Simulation summary

r²SCAN+rVV10//rev-vdW-DF2 run on reaction of cyclopentadienylzirconium trichloride (ZrCpCl3*) with Al(CH3)2* to ZrCpCl2* + Al(CH3)2Cl* on Al-terminated D0_23 ZrAl3(110) (remark: the same calculation in rev-vdW-DF2 missed its lab check; the barrier may be too low, as DFT didn't follow the whole path) finished: Ea relative to separately adsorbed reactants = 0.19 eV
RPBE//rev-vdW-DF2 run on reaction Ru(dmbd)(CO)3* + O* → Ru(dmbd)(CO)2* + CO2* on Ru(10-15) precovered with 5.9 O per nm², 1.69 nm² cell, dmbd: 2,3-dimethylbutadiene (remark: the layer rearranges into a higher form than its reference, and a lower one may exist; the search may have missed a lower arrangement of the layer) finished: Ea relative to separately adsorbed reactants = 1.34 eV
optB88-vdW//rev-vdW-DF2 run on cyclo[C(CH2)CHCHCHCH]* + O* → cyclo[C(CH)CHCHCHCH]* + OH* on Rh(100) (remark: the same calculation in rev-vdW-DF2 missed its lab check) finished: Ea relative to separately adsorbed reactants = 1.52 eV
RPBE//rev-vdW-DF2 run on reaction of adsorbed MoO2Cl2 with adsorbed SiI3 to adsorbed MoO2Cl and adsorbed SiClI3 on Mo/Si-terminated tetragonal MoSi2(110) finished: Ea relative to separately adsorbed reactants = 1.10 eV
RPBE//rev-vdW-DF2 run on the reaction CoH(PF3)4* + H* → Co(PF3)4* + H2* on Si-terminated CoSi2(111) precovered with 8.1 H per nm², 1.49 nm² cell (remark: the layer has a lower arrangement that the search missed; further bonds break past the saddle) finished: Ea relative to separately adsorbed reactants = 1.00 eV
r²SCAN+rVV10//rev-vdW-DF2 run on the reaction Ir(CH2CHCH2)2* + H* → Ir(CH2CHCH2)* + CH3CHCH2* on Ir(100) (remark: the same calculation in rev-vdW-DF2 missed its lab check; only an estimate, as no saddle converged) finished: Ea relative to separately adsorbed reactants = 1.38 eV
optB88-vdW//rev-vdW-DF2 run on reaction Ti(N(CH3)2)2Cl2* + Si* → Ti(N(CH3)2)2Cl* + SiCl* on Si-terminated C49-TiSi2(021) (axes a < c < b) (remark: the same calculation in rev-vdW-DF2 missed its lab check) finished: Ea relative to separately adsorbed reactants = 0.58 eV
optB88-vdW//rev-vdW-DF2 run on the reaction Cu(hfac)(vtms)* + H* → Cu(vtms)* + Hhfac* on Al-terminated θ-CuAl2(001) precovered with 13.7 H per nm², 1.83 nm² cell, Hhfac: hexafluoroacetylacetone (enol), hfac: hexafluoroacetylacetonate, vtms: vinyltrimethylsilane, SiC5H12 (remark: the same calculation in rev-vdW-DF2 missed its lab check on clean surfaces' barriers; the surface itself rearranges; the layer rearranges into a higher form than its reference, and a lower one may exist; it may split as it lands; may include a further rebuilding of the surface) finished: Ea relative to separately adsorbed reactants = 2.04 eV
rev-vdW-DF2 run on reaction Mo(CH2CHCH2)Cp(CO)2* + H* → MoCp(CO)2* + CH3CHCH2* on Mo(110) precovered with 4.6 H per nm², slab cell with a surface area of 1.75 nm² (remark: this method missed its lab check on clean surfaces' barriers; a bond is so stretched that an adsorbate may be little more than its pieces; an adsorbed state may be short-lived; a lower path, on which other bonds change too, may exist; the barrier may be too low, as DFT didn't follow the whole path; DFT didn't follow the whole path) finished: Ea relative to separately adsorbed reactants = 1.05 eV
r²SCAN+rVV10//rev-vdW-DF2 run on the reaction AlH3F* + RuF4* → RuHF4* + AlH2F* on Al/Ru-terminated RuAl(110) (remark: the same calculation in rev-vdW-DF2 missed its lab check; the energy of spin polarization is rev-vdW-DF2's; the path may rise further; only an estimate, as no saddle converged; the slab's lower magnetic state isn't used; further bonds break past the saddle; the top lies below the separated reactants or products) finished: Ea relative to separately adsorbed reactants = -0.01 eV
rev-vdW-DF2 run on surface reaction Hf(NH)F2* + H* ⟶ Hf(NH)F* + HF* on the Hf/N-terminated HfN(100) slab (remark: this method missed its lab check; freeing the products takes more than this barrier; a lower minimum lies just before the saddle; a reactant or product has no intact minimum) finished: Ea relative to separately adsorbed reactants = 2.69 eV
rev-vdW-DF2 run on reaction Ni(tmeda)Cl* + AlH3Cl* → NiH(tmeda)Cl* + AlH2Cl* on Al-terminated Ni2Al3(10-11), tmeda: tetramethylethylenediamine (remark: this method missed its lab check; the barrier may be far too high, as the path may not begin at the reactant's lowest pose; only an estimate, as no saddle converged) finished: Ea relative to separately adsorbed reactants = 0.57 eV